Compound; Symmetry; Method; Theoretical band gap [eV]
AlB2N3; Cm; DFT (LDA); 2.64